Calculated properties

r2SCAN on HSE06 geometries gives Zr on In's site next to a vacancy of In in bixbyite In2O3 (Ia-3) (charge -1, spin 1/2, on the In site with 6 O at a mean 2.18 Å and the In site with 6 O at a mean 2.19 Å, about C1 symmetry, nucleus: In with 6 O at 2.12 to 2.22 Å, 2.16 Å from the atom with the most spin) (remark: this charge is never the stable one) a quadrupole coupling eQVzz/h of ¹¹⁵In of -96.6 MHz and a net spin on the atom (in its Voronoi cell) of -0.007 electrons.